Calculated properties

InGaZnO₄ in the amorphous phase, O atom (neighbours Ga at 1.88 Å (which has 5 O), Zn at 2.08 Å (4 O), In at 2.12 Å (5 O), Zn at 2.44 Å (5 O)), defect-free, quenched sample 7, 1 eV broadening, energy scale calibrated to ZnO's measured peak | r2SCAN with half a core hole (remark: not checked against measurements; a learned potential made the glass) | maximum cross-section σ_max of the 1st of 2 O K-edge absorption peaks 1.17 Mb | oxygen K-edge photoabsorption cross section at peak 2 of 2 0.95 Mb